Q: What does HSE06 on r²SCAN geometries give for an O atom (bonded to 4 In; 3.92 Å from the defect) at an O vacancy (charge 0; the missing O was bonded to 2 In and 1 Ga; nearest metals Ga at 1.2 Å, In at 1.8 Å, In at 2.6 Å, Ga at 3.3 Å and Zn at 3.6 Å) in amorphous InGaZnO4 with a low mass density of 5.53 g cm⁻³ (remark: such values missed their lab check; a learned potential made the glass)?
A: The ¹⁷O QCC (C_Q) is -2.03 MHz.